Simulation summary

At the DFT-PBEsol level, a neutral N interstitial in NbZn2Al in P4/mmm (32-atom cell, from the pure elements) shows a defect formation enthalpy ΔH_f of 0.64 eV.

At the DFT-HSE06 level, hexagonal MgNi3(10-10) in P63/mmc (8.9 Å thick) shows a magnetic moment of 0.51 μ_B/atom.

At the DFT (LDA) level, orthorhombic MgCoAs(010) in Pnma (9.8 Å thick) shows a density of electronic states g(E) within roughly 0.2 eV on either side of the Fermi level of 0.665 states/eV per atom.

At the DFT-HSE06 level, tetragonal V3B2(101) in P4/mbm (6.6 Å thick) shows a work function Φ of 3.84 eV.